Computed values

According to r²SCAN+rVV10, a surface Pt atom (bonded to 9 Pt, and to C of the adsorbate; 0.1 Å above the adsorbate-free surface's top heavy atom) beside the adsorbed product of the step OMe* → H2C=O* + H* (earlier: OMe is adsorbed alone) on pristine Pt(111) (surface concentration Γ = 0.94 nm⁻²) (remark: the program warned about the relaxation's electronic state; the product may have lower forms) has a shortest bond length Pt-Pt of 2.74 Å, a longest bond length Pt-Pt of 2.91 Å and a bond length Pt-C (to the adsorbate) of 2.06 Å.